We ran TASK on r2SCAN geometries on diamond (Fd-3m) with Sb_C defects at a concentration of 5.5×10²¹ cm⁻³ (site fraction 3.12%) (neutral dopants in a periodic supercell, undoped r2SCAN lattice parameters, without SOC) (remark: not checked against measurements) and found that its doped-to-undoped band velocity ratio at the Fermi surface, corrected for supercell band folding is 0.91, its fraction of spectral weight remaining in the unfolded band at the Fermi surface (FS) is 83 %, its fraction of the band's weight on antimony at the Fermi surface is 18 % and its fraction of the band on the replaced host atom prior to doping, at the Fermi surface is 3.1 %.
When dissolved Ta in ZrB2 (zirconium boride) in P6/mmm (Δμi ≤ 0 and vacancy E_f ≥ 0 as the only bounds on the rich limits, no limits from other compounds) is calculated with PBEsol on r2SCAN geometries (remark: not checked against measurements; may not be converged with the cell's size; this route is in doubt), the equilibrium activation energy for diffusion by the interstitial mechanism, relative to its most stable site (Zr-rich limit) is 14.02 eV and the equilibrium activation energy for diffusion by the interstitial mechanism, relative to its most stable site (B-rich limit) is 17.27 eV.